According to DFT-HSE06, Ti on Ga's site in InGaZnO4 (space group P2/m) (with its cations ordered, in its lowest form at each charge) (remark: not checked against measurements) has a change in formation energy at a hydrostatic volume change of -1.5% (charge +1, Fermi level at the valence band top) of 68 meV, a change in formation energy at a hydrostatic volume change of +1.5% (charge +1, Fermi level at the valence band top) of -64 meV, a change in formation energy at -2% biaxial strain in the (001) plane (charge +1, Fermi level at the valence band top) of -134 meV, a change in formation energy at +2% biaxial strain in the (001) plane (charge +1, Fermi level at the valence band top) of 149 meV, a change in formation energy at -1% strain under uniaxial stress along [100] (charge +1, Fermi level at the valence band top) of -20 meV and a change in formation energy at +1% strain under uniaxial stress along [100] (charge +1, Fermi level at the valence band top) of 19 meV.
At the HSE06 on r2SCAN+rVV10 geometries level, rock salt Al0.75Sc0.25N with Zn on 4.17% of the cation sites and O on 4.17% of the anion sites (stress-free, one quasi-random Al34Sc12Zn2N46O2 cell) (remark: the same calculation in r2SCAN+rVV10 missed its lab check) shows an energy relative to the wurtzite phase of 185.3 meV per formula unit.
At the RPBE//r2SCAN+rVV10 level, a neutral B atom on Ga's site in GaN(0001)-(2×2):H with N adatoms (1.05 nm² simulation cell) (remark: r2SCAN+rVV10 missed its lab check) shows a segregation energy from the fifth atomic layer to the top atomic layer (a covered site) (negative if favourable) of -0.64 eV and a segregation energy from the fifth atomic layer to the third atomic layer (negative if favourable) of -0.24 eV.
At the HSE06 ΔSCF on r2SCAN+rVV10 geometries level, a C atom (in C2H7HfO2; bonded to 3 H and O; one of 2 alike) of the adsorbed product of the step O-Hf(OMe)3* → O-HfH(OMe)2* + H2C=O (earlier: Hf(OMe)4 monomer binds at O-H and loses OMe as MeOH) on OH-terminated α-cristobalite SiO₂(101) bearing 4.9 single Si–OH groups per square nanometer (surface concentration Γ = 0.61 nm⁻²) (remark: not checked against measurements; the product may have lower forms) shows a core-level C 1s binding-energy shift (relative to C bonded to 3 H and O in gaseous Hf(OMe)4) of -0.16 eV.
According to r2SCAN+rVV10, an antiparallel bilayer of PtSe2 with its upper layer shifted 1/6 of the cell's long diagonal from AbC CbA stacking (at -4% biaxial strain, sites lettered from the bottom, anions in capitals, AbC AcB is at 1/3) (remark: not checked against measurements) has an energy relative to AbC AcB stacking of 51.97 meV per unit cell, an interlayer spacing between the facing atomic planes of 3.577 Å and an electrostatic potential step (vacuum above minus below) of 9.2 mV.
At the RPBE + transition-state theory with r2SCAN vibrations level, RhSi (space group Pnma) (0.2 at.% excess Rh) (remark: the same calculation in r2SCAN missed its lab check on diffusion in compounds; a lower path may exist) shows a Arrhenius activation energy at 300 °C of the net-transport (not tracer) diffusivity of Si (along b) of 0.74 eV, a log10 of the net-transport (not tracer) diffusivity of Si in cm²/s at 100 °C (along b) of -16.5, a log10 of the net-transport (not tracer) diffusivity of Si in cm²/s at 300 °C (along b) of -13.0 and a log10 of the net-transport (not tracer) diffusivity of Si in cm²/s at 400 °C (along b) of -12.0.
According to DFT-r2SCAN, a freestanding 0.61-nm-thick (110)-oriented thin film of intermetallic NiAl (space group Pm3̄m) (3 atomic layers thick, top surface covered by an ordered fluorine overlayer at 8.6 atoms nm⁻²) (remark: not checked against measurements) has an adsorption energy per F atom (against ½ F2, negative if bound, without zero-point energy) of -3.92 eV.
According to r2SCAN+rVV10, a surface Hf atom (bonded to 5 O, and to Cl of the adsorbate; 0.9 Å below the adsorbate-free surface's top heavy atom; one of 2 alike) beside reacted TiCl4 (split into Cl3Ti (on Hf and O) and Cl (on Hf)) on bare, unpassivated (001) surface of the monoclinic polymorph of HfO₂ (surface concentration Γ = 0.95 nm⁻²) (remark: the surface is metastable, as it has a lower form; other products may be lower) has a shortest bond length Hf-O of 1.88 Å, a longest bond length Hf-O of 2.44 Å and a bond length Hf-Cl (to the adsorbate) of 2.69 Å.